AgCuAlGaSe2Te2 (C2), 1 + 1 superlattice; PET-OMat-S+D3(BJ) (machine-learned potential); volume 25.7 Å³/atom
W4Ni (I4/m, #87); PBEsol+DMFT; computed band gap 0.00 eV
MgZnSi (Pmmn, #59), m/n superlattice, m = 2, n = 2; WC; density of states within about 0.4 eV of the Fermi level 0.201 states/eV per atom
Co3Ni3Pt2 (Pmmm, #47), m/n superlattice, m = 1, n = 1; PBEsol; shear modulus (Hill average) 111.9 GPa; Young's modulus (Hill average) 291.0 GPa; Poisson's ratio (Hill average) 0.300; longitudinal speed of sound in a polycrystal 5.455 km/s; transverse speed of sound in a polycrystal 2.914 km/s; elastic Debye temperature 426.8 K